Crystal  Symmetry  System  experiment  Functional  Remark  Formation energy [eV atom⁻¹]
Ge₃Pb₃C₂  R3m  -  -  DFT (PBEsol)  doubtful: it includes the strain energy of another functional's geometry  0.59
TaVO₅  I4mm  -  -  DFT (PBEsol)  -  -2.45
tausonite (STO)  -  -  formation enthalpy = -400.9 kcal/mol (298 K)  DFT (PBEsol)  -  -3.24
InAl₂P₂As  P3m1  -  -  PET-OMat-S (machine-learned potential)  -  -0.43
Ru₂Al₃  P6₃/mmc  -  -  LAK  doubtful: it includes the strain energy of another functional's geometry  -0.27
HfPtSSe₃  P3m1  -  -  rev-vdW-DF2  -  -0.97
La₂MnVO₆  P4/mmm  -  -  vdW-DF-cx  doubtful: it includes the strain energy of another functional's geometry  -3.03
WRe₂S₆  -  two-dimensional structure  -  MACE-MPA-0 (machine-learned potential)  -  -0.57
YZnSn  Ima2  -  -  AM05  -  -0.49
B4N3As  Amm2  -  -  r2SCAN meta-GGA  doubtful: it includes the strain energy of another functional's geometry  -0.34
MgZnO2  R3m  -  -  MACE-MPA-0+D3(BJ) (machine-learned potential)  -  -2.20
BaAl₂HfO₆  P4/mmm  -  -  DFT (PBE)  -  -2.81
yttrium orthoaluminate  Pnma  -  formation enthalpy = -1813.4 kJ/mol (perovskite, 298 K)  DFT (PBE)  -  -3.30
Zr₂TaC  P6₃/mmc  -  -  DFT (PBEsol)  -  -0.32
CaZnSn₂  P4/mmm  -  -  PBEsol+D3(BJ)  doubtful: it includes the strain energy of another functional's geometry  -0.38
KCuZrS₃  Cmcm  -  -  DFT (PBE)  -  -1.28